Calculated properties

amorphous HfOF2, reaction Hf* + 4 F* + CO(g) → Hf vacancy + HfF4(CO)(g) at a top Hf atom (originally bonded to 6 F), 1.39 nm² cell by RPBE//r2SCAN+rVV10 (remark: not checked against measurements; one site of one small amorphous model) => energy of the overall reaction per atom removed 0.65 eV
fluorinated rutile SnO2(110), with 9.3 F per nm², reaction Sn* + 4 F* + 2 CH3OH(g) → Sn vacancy + SnF2(OCH3)2(g) + 2 HF(g) at a top Sn atom (originally bonded to 5 O and 1 F), 1.29 nm² cell by rev-vdW-DF2//r2SCAN+rVV10 (remark: r2SCAN+rVV10 missed its lab check on which materials etch; its electronic state is in doubt; sensitive to the slab's thickness) => energy of the overall reaction per atom removed 5.10 eV
alpha-AlF3 (01-12), 6-fold coordinated site, reaction Al* + 3 F* + 3 CH3SH(g) → Al vacancy + Al(SCH3)3(g) + 3 HF(g) at a top Al atom (originally bonded to 6 F), 1.92 nm² cell by HSE06-D3(BJ)//r2SCAN+rVV10 (remark: r2SCAN+rVV10 missed its lab check on which materials etch) => energy of the overall reaction per atom removed 7.25 eV
SnF4 surface with (001) orientation, reaction Sn* + 4 F* + DME(g) → Sn vacancy + SnF4(DME)(g) (DME = 1,2-dimethoxyethane) at a top Sn atom (originally bonded to 6 F), 1.65 nm² cell by rev-vdW-DF2//r2SCAN+rVV10 (remark: not checked against measurements) => energy of the overall reaction per atom removed 1.92 eV
fluorinated monoclinic ZrO2(-111), with 18.0 F per nm², reaction Zr* + 4 F* + 4 NH3(g) → Zr vacancy + Zr(NH2)4(g) + 4 HF(g) at a top Zr atom (originally bonded to 6 F; already out on the surface, 6.4 Å from its lattice site), in a rebuilt form of the surface, 1.33 nm² cell by HSE06-D3(BJ)//r2SCAN+rVV10 (remark: r2SCAN+rVV10 missed its lab check on which materials etch; the surface has many rebuilt forms, and lower ones may exist; the surface is metastable, as it has a lower form) => energy of the overall reaction per atom removed 7.43 eV
GaF3(01-12) (6-fold coordinated site), reaction Ga* + 3 F* + Ga(NMe2)3(g) → Ga vacancy + GaF2(NMe2)(g) + GaF(NMe2)2(g) at a top Ga atom (originally bonded to 6 F), 2.01 nm² cell by ωB97M-V//r2SCAN+rVV10 (remark: r2SCAN+rVV10 missed its lab check on which materials etch) => energy of the overall reaction per atom removed 3.90 eV
CuCl(110), reaction Cu* + Cl* + 2 pyridine(g) → Cu vacancy + CuCl(py)2(g) (py = pyridine) at a top Cu atom (originally bonded to 3 Cl), 1.60 nm² cell by ωB97M-V//r2SCAN+rVV10 (remark: not checked against measurements; the whole slab distorted, so it may not be the real surface) => energy of the overall reaction per atom removed 0.60 eV
β-ZrF4(100) with one added ZrF4 unit, reaction Zr* + 4 F* + 3 Ga(NMe2)3(g) → ZrF(NMe2)3(g) + 3 GaF(NMe2)2(g) at the added Zr atom (originally bonded to 6 F), 1.54 nm² cell by rev-vdW-DF2//r2SCAN+rVV10 (remark: r2SCAN+rVV10 missed its lab check on which materials etch) => energy of the overall reaction per atom removed 2.66 eV